Within the RPA on the bulk modulus (on r²SCAN's orbitals), Nb$_{3}$Ni$_{2}$Si$_{3}$ (Cmcm, no. 63) is found to have a bulk modulus K calculated within the RPA of 207 GPa.
Within the RPA on the bulk modulus (on r²SCAN's orbitals), Ti$_{4}$VMoC$_{3}$N$_{3}$ (P6$_{3}$mc, no. 186) is found to have a bulk modulus K calculated within the RPA of 304 GPa.
Ta$_{2}$Mo$_{2}$C$_{3}$ (R$\bar{3}$m, no. 166) was studied in the RPA on the bulk modulus (on r²SCAN's orbitals), where its bulk modulus K calculated within the RPA equals 299 GPa.
NiRh$_{2}$Pd$_{2}$CdZn$_{4}$ (P4/mmm, no. 123) was studied in the RPA on the bulk modulus (on r²SCAN's orbitals), where its bulk modulus K calculated within the RPA equals 164 GPa.
Within the RPA on the bulk modulus (on r²SCAN's orbitals), Ti$_{2}$CN (R$\bar{3}$m, no. 166) is found to have a bulk modulus K calculated within the RPA of 275 GPa.
WOs3 (P63/mmc) was studied in the RPA on the bulk modulus (on r²SCAN's orbitals), where its bulk modulus K calculated within the RPA equals 378 GPa.
3C-carborundum (F$\bar{4}$3m, no. 216) was studied in the RPA on the bulk modulus (on r²SCAN's orbitals), where its bulk modulus K calculated within the RPA equals 224 GPa. In experiments on it, the bulk modulus is 224 GPa (β (cubic)).
Within the RPA on the bulk modulus (on r²SCAN's orbitals), Hf$_{7}$ZrC$_{8}$ (Fm$\bar{3}$m, no. 225) is found to have a bulk modulus K calculated within the RPA of 247 GPa.
MgIr$_{2}$Zn$_{5}$ (Amm2, no. 38) was studied in the RPA on the bulk modulus (on r²SCAN's orbitals), where its bulk modulus K calculated within the RPA equals 140 GPa.
Within the RPA on the bulk modulus (on r²SCAN's orbitals), CeYPaO$_{6}$ (P3m1, no. 156) is found to have a bulk modulus K calculated within the RPA of 206 GPa.
α-trigermanium tetranitride was studied in the RPA on the bulk modulus (on r²SCAN's orbitals), where its bulk modulus K calculated within the RPA equals 188 GPa. In the lab, it shows a bulk modulus of 178 GPa (α).
Pd$_{2}$HgPb (Fm$\bar{3}$m, no. 225) was studied in the RPA on the bulk modulus (on r²SCAN's orbitals), where its bulk modulus K calculated within the RPA equals 119 GPa.